Calculated properties

Formula, System, Functional, Remark, Result
gaseous iodomethane (CH3I), "I atom (bonded to C), isolated molecule", all-electron r2SCAN ΔSCF on r2SCAN+rVV10 geometries, -, core-level I 3d5/2 binding-energy shift (relative to I bonded to H in gaseous HI) -0.85 eV
"hydroxylated anatase TiO2(001), with 4.7 terminal OH per nm²", "I atom (in H2ISi; bonded to Si; accepting 2 H bonds from O) of reacted SiH2I2 (split into H2ISi (on O) and I (on Ti)), coverage 0.78 per nm²", r2SCAN ΔSCF on r2SCAN+rVV10 geometries, not checked against measurements; the real surface's full reconstruction is left out; other products may be lower, core-level I 3d5/2 binding-energy shift (relative to I bonded to Si in gaseous SiH2I2) -1.25 eV; initial-state part of the I 3d5/2 shift (relative to I bonded to Si in gaseous SiH2I2) -0.08 eV; final-state (screening) part of the I 3d5/2 shift (relative to I bonded to Si in gaseous SiH2I2) -1.17 eV
"hydroxylated monoclinic HfO2(-111), with 2.3 terminal OH and 2.3 bridging OH per nm²", "I atom (bonded to Hf of the surface; accepting 2 H bonds from O) of reacted SiI4 (split into I3Si (on Hf and O) and I (on Hf)), coverage 0.76 per nm²", HSE06 ΔSCF on r2SCAN+rVV10 geometries, not checked against measurements; other products may be lower, core-level I 3d5/2 binding-energy shift (relative to I bonded to Si in gaseous SiI4) -2.91 eV